compound  symmetry  case  method  remark  result
Ba2Ga3Sn5  C222  Al substituting for Sn (site 1 of 4), 1 in 15  HSEsol  -  DOS near EF (about ±0.4 eV) 0.340 states/eV per atom
In6GaPAs6  Imm2, no. 44  In-site Mg (MgIn) (site 4 of 6), substitution level 1/12  r²SCAN+D3(BJ)  -  substitutional energy 0.2 eV
RhCo4Ga5(110) surface  P4/mmm, no. 123  slab thickness = 8.2 Å  GGA-PBEsol  -  work function 5.0 eV
In4Al2N3AsP2  R3, no. 146  -  PET-OMat-S (machine-learned potential)  -  c44 30.13 GPa; highest Γ-point phonon frequency of the simulation cell 488.5 cm-1; Poisson's ratio from the Hill-averaged bulk and shear moduli 0.351; hardness (Vickers, empirical estimate) 3.961 GPa; polycrystalline longitudinal elastic wave velocity vl 4.766 km s⁻¹; polycrystalline transverse sound velocity 2.283 km s⁻¹
TiSn3S8  P3m1, no. 156  -  r²SCANh  -  computed widest DOS gap near the Fermi level EF 1.410 eV; computed E_gap (HOMO-LUMO) 1.410 eV
La3PAs2(001) surface  Immm, no. 71  slab thickness = 19.3 Å  BEEF-vdW  -  DOS near EF (about ±0.2 eV) 0.227 states/eV per atom
Mg2RhAu  P4/mmm  neutral Mg-on-Rh antisite, 32-atom cell, from the pure elements  r²SCAN  -  ΔEf 1.2 eV
Zr8Ge2C3N3  P-3m1  neutral Ge vacancy, 48-atom cell  r²SCAN  -  DOS near EF (about ±0.4 eV) 0.314 states/eV per atom
Ga2AlInAs2Sb2  C2/m, no. 12  -  vdW-DF-C09  doubtful: it includes the strain energy of another functional's geometry  energy relative to the composition-weighted average of GaAlAsSb and GaInAsSb in their P2/m forms -2.350 meV per atom
CrPt9Ga2  P4/mmm, no. 123  Ga-site Ge (GeGa), substitution level 1/8  PET-OMat-S (machine-learned potential)  -  substitutional energy 0.7 eV
SrCa2LaIr  P4/mmm, no. 123  neutral Ca monovacancy (VCa) (site 2 of 2), 30-atom simulation cell, with respect to the elemental phases  GGA-PBEsol  -  ΔEf 1.3 eV
Mn6BGe2  P-62m, no. 189  neutral Mn monovacancy (VMn) (14-fold site), 27 atoms per supercell  PBEsol+DMFT  -  maximum long-time d-shell magnetic moment in the paramagnetic phase 3.074 μB; largest equal-time local magnetic moment of any d shell 3.338 μB
SrAl3Si  I4mm, no. 107  Si-site Zn (ZnSi), substitution level 1/5  PET-MAD-S 1.6 (machine-learned potential)  -  substitutional energy -0.3 eV
Cu2ZnSiS4  Pmn2_1, no. 31  Si-site W (WSi), substitution level 1/4  r²SCAN+D3(BJ)  -  M_tot per cell 2 μB; maximum spin magnetic moment on a single atom 1.078 μB
Sc2Ni6Si  -  (0001)-oriented slab, film thickness ~11 Å, plane indexed on the ordered lattice, Pd replacing the outermost Ni atoms  HISS  -  computed Eg 0.0 eV
Ca2GeS4  P2_1, no. 4  S-site Se (SeS) (site 3 of 4), substitution level 1/16  r²SCAN  -  substitutional energy 0.3 eV